Within GGA-PBEsol, fcc Ir in Fm-3m (remark: doubtful) is found to have a DOS within ~0.4 eV of EF of 1.000 states/eV per atom. Ti₂AlN MAX phase was studied in DFT-LDA, where its DOS within ~0.4 eV of EF equals 0.459 states/eV per atom. NbCr₂RuN₂ in #99 was studied in GGA-PBE, where its DOS within ~0.4 eV of EF equals 0.729 states/eV per atom, its electron spin polarization in an energy window around EF equals -4.43 % and its largest atomic spin magnetic moment equals 0.400 μB. Within DFT-LDA, TiMoGe₂ in #187 is found to have a DOS within ~0.4 eV of EF of 0.677 states/eV per atom. InBNSb in #160 was studied in PBE+D3(BJ), where its DOS within ~0.4 eV of EF equals 0.123 states/eV per atom. Co6NiPd in Pmn21 (2 + 2 superlattice) was studied in r²SCAN+rVV10, where its DOS within ~0.4 eV of EF equals 0.820 states/eV per atom, its electron spin polarization in an energy window around EF equals -69.15 % and its largest atomic spin magnetic moment equals 1.934 μB. Na₆ZnSn₂ in #12 was studied in GGA-PBE, where its DOS within ~0.4 eV of EF equals 0.174 states/eV per atom. Within GGA-PBE, TiAu in #164 ((2,2) superlattice) is found to have a DOS within ~0.4 eV of EF of 0.847 states/eV per atom. Within RPBE, ordered Hf₀.₅Ti₀.₅TaN₂ in #10 is found to have a DOS within ~0.4 eV of EF of 0.403 states/eV per atom. W₆ReMo in #115 ((1,1) superlattice) was studied in r2SCAN meta-GGA, where its DOS within ~0.4 eV of EF equals 0.550 states/eV per atom. ordered Cs₀.₂₅K₀.₂₅Na₀.₅Au in #47 ((2,2) superlattice) was studied in GGA-PBE (remark: doubtful: the k-mesh, or the interpolation on it, may be too coarse), where its DOS within ~0.4 eV of EF equals 0.128 states/eV per atom. Within r²SCAN+rVV10, LaYNi₂C₄ in #25 ((2,2) superlattice) is found to have a DOS within ~0.4 eV of EF of 0.349 states/eV per atom. BiRuO₃ in #161 was studied in revTPSS (remark: doubtful), where its DOS within ~0.4 eV of EF equals 0.557 states/eV per atom. Within vdW-DF-cx, Hf2Zr2CN3 in Cm (4 + 4 superlattice) is found to have a DOS within ~0.4 eV of EF of 0.270 states/eV per atom. Within PBE+D3, Mg₂CdP₂ in #115 is found to have a DOS within ~0.4 eV of EF of 0.119 states/eV per atom. Within GGA-PBEsol, TiTaNbC₃ in #156 is found to have a DOS within ~0.4 eV of EF of 0.315 states/eV per atom. TaTiCN in #156 was studied in PW91, where its DOS within ~0.4 eV of EF equals 0.430 states/eV per atom. Within GGA-PBEsol, ordered Mo₀.₅W₀.₅GeSi in #38 ((1,1) superlattice) is found to have a DOS within ~0.4 eV of EF of 0.188 states/eV per atom. PtSTe in P3m1 was studied in rSCAN, where its DOS within ~0.4 eV of EF equals 0.236 states/eV per atom. NbWSe₄ in #187 was studied in r2SCAN meta-GGA, where its DOS within ~0.4 eV of EF equals 0.377 states/eV per atom. ordered LiTa₀.₅Nb₀.₅NCl in #187 ((1,1) superlattice) was studied in PW91 (remark: doubtful), where its DOS within ~0.4 eV of EF equals 0.421 states/eV per atom. Within LDA (VWN), NiPtFe₂ in #123 ((4,4) superlattice) is found to have a DOS within ~0.4 eV of EF of 0.927 states/eV per atom, an electron spin polarization in an energy window around EF of -45.79 % and a largest atomic spin magnetic moment of 2.797 μB. ScNb in #187 ((3,3) superlattice) was studied in GGA-PBE, where its DOS within ~0.4 eV of EF equals 1.449 states/eV per atom. Zr₄CN₃ in #12 was studied in optB86b-vdW, where its DOS within ~0.4 eV of EF equals 0.295 states/eV per atom.